rev-vdW-DF2 predicts that manganese ditelluride (space group Fd-3m, #227) has a ΔHf of -0.18 eV atom⁻¹. Experimentally, MnTe2 (Pa-3) has a formation enthalpy of -30 kcal/mol (298 K).

OFR2 predicts that W₂MoBaSe₃ (space group P2₁/m, #11) (remark: doubtful: it includes the strain energy of another functional's geometry) has a ΔHf of -0.76 eV atom⁻¹.

r²SCAN gives Sc₂GeSe₄ (space group P1, #1) (P1 site ordering, fraction of unlike pairs = 61%) a ΔHf of -1.40 eV atom⁻¹.

WC gives AuRhNb (space group I4mm, #107) (remark: doubtful: it includes the strain energy of another functional's geometry) a ΔHf of -0.33 eV atom⁻¹.